## LaMgZn$_{2}$Al (#119)
r2SCAN results
zz component of the Al electric-field-gradient tensor in its principal axis system: -0.68 ×10²¹ V/m²
EFG asymmetry (Al): 0.00
absolute value of eQV_zz/h at the aluminum nucleus: 2.43 MHz
position of the highest-frequency peak in the aluminum NQR spectrum: 0.728 MHz

## Cd$_{2}$SbP$_{2}$I (#15)
r2SCAN+rVV10 results
zz component of the P electric-field-gradient tensor in its principal axis system: -6.92 ×10²¹ V/m²
EFG asymmetry (P): 0.67
zz component of the I electric-field-gradient tensor in its principal axis system: -21.3 ×10²¹ V/m²
EFG asymmetry (I): 0.34
absolute value of eQV_zz/h at the iodine nucleus: 355 MHz
position of the highest-frequency peak in the iodine NQR spectrum: 104 MHz

## Cr(PO$_{4}$)F (#15)
r2SCAN+U results
zz component of the Cr electric-field-gradient tensor in its principal axis system: 4.33 ×10²¹ V/m²
EFG asymmetry (Cr): 0.81
absolute value of eQV_zz/h at the chromium nucleus: 15.7 MHz
position of the highest-frequency peak in the chromium NQR spectrum: 8.67 MHz
zz component of the P electric-field-gradient tensor in its principal axis system: 0.83 ×10²¹ V/m²
EFG asymmetry (P): 0.56

## In$_{2}$SnO$_{5}$ (#63)
r2SCAN results
zz component of the Sn electric-field-gradient tensor in its principal axis system: 10.1 ×10²¹ V/m²
EFG asymmetry (Sn): 0.44
zz component of the In electric-field-gradient tensor in its principal axis system: 4.76 ×10²¹ V/m²
EFG asymmetry (In): 0.03
absolute value of eQV_zz/h at the indium nucleus: 88.9 MHz
position of the highest-frequency peak in the indium NQR spectrum: 14.8 MHz

## NaYbNiWO$_{6}$ (#4)
r2SCAN+U results
zz component of the Na electric-field-gradient tensor in its principal axis system: -0.71 ×10²¹ V/m²
EFG asymmetry (Na): 0.88
absolute value of eQV_zz/h at the sodium nucleus: 1.79 MHz
position of the highest-frequency peak in the sodium NQR spectrum: 1.00 MHz
zz component of the Ni electric-field-gradient tensor in its principal axis system: -1.30 ×10²¹ V/m²
EFG asymmetry (Ni): 0.48

## Ag$_{2}$S$_{3}$ (#43)
r2SCAN+rVV10 results
zz component of the Ag electric-field-gradient tensor in its principal axis system: 12.2 ×10²¹ V/m²
EFG asymmetry (Ag): 0.40

## SrAg$_{2}$Zn$_{2}$ (#139)
r2SCAN results
zz component of the Zn electric-field-gradient tensor in its principal axis system: 1.24 ×10²¹ V/m²
EFG asymmetry (Zn): 0.00
absolute value of eQV_zz/h at the zinc nucleus: 3.67 MHz
position of the highest-frequency peak in the zinc NQR spectrum: 1.10 MHz

## Ba$_{3}$MnThS$_{6}$ (#167)
r2SCAN+rVV10 results
zz component of the S electric-field-gradient tensor in its principal axis system: 1.49 ×10²¹ V/m²
EFG asymmetry (S): 0.69
absolute value of eQV_zz/h at the sulfur nucleus: 2.49 MHz
position of the highest-frequency peak in the sulfur NQR spectrum: 1.34 MHz

## La$_{6}$RhBi$_{2}$ (#189)
r2SCAN+rVV10 results
zz component of the Rh electric-field-gradient tensor in its principal axis system: 11.2 ×10²¹ V/m²
EFG asymmetry (Rh): 0.34
zz component of the Bi electric-field-gradient tensor in its principal axis system: 4.15 ×10²¹ V/m²
EFG asymmetry (Bi): 0.96
absolute value of eQV_zz/h at the bismuth nucleus: 42.4 MHz
position of the highest-frequency peak in the bismuth NQR spectrum: 6.51 MHz

## Ba$_{4}$In$_{2}$Te$_{2}$S$_{5}$ (#127)
r2SCAN+rVV10 results
zz component of the In electric-field-gradient tensor in its principal axis system: 4.29 ×10²¹ V/m²
EFG asymmetry (In): 0.61
absolute value of eQV_zz/h at the indium nucleus: 80.0 MHz
position of the highest-frequency peak in the indium NQR spectrum: 12.9 MHz
zz component of the Te electric-field-gradient tensor in its principal axis system: -31.9 ×10²¹ V/m²
EFG asymmetry (Te): 0.19

## Hf$_{2}$TiN$_{2}$ (#62)
r2SCAN results
zz component of the Ti electric-field-gradient tensor in its principal axis system: -5.02 ×10²¹ V/m²
EFG asymmetry (Ti): 0.41
absolute value of eQV_zz/h at the titanium nucleus: 30.0 MHz
position of the highest-frequency peak in the titanium NQR spectrum: 6.31 MHz

## Sc$_{3}$Ru$_{3}$As$_{2}$P (#189)
r2SCAN results
zz component of the P electric-field-gradient tensor in its principal axis system: -1.22 ×10²¹ V/m²
EFG asymmetry (P): 0.00